{"compound": "an O vacancy with added NH near the interface of amorphous HfO2 on amorphous In2O3", "system": "0.0 Å into the amorphous HfO2 from interface 1", "method": "TASK", "remark": "one site in one model; the glass itself may hold the carrier; the passivant doesn't stay bonded at the defect; the defect moves or rebonds away from this site; includes a wider rearrangement of the stack; the same calculation in HSE06 missed its lab check", "(+3/0) charge transition level above the VBM of amorphous In2O3 [eV]": 0.84}